Computed values

With DFT (PBE), we obtain for intermetallic CaPt [F4̄3m] a net magnetic moment μ of 0.0 Bohr magnetons per atom.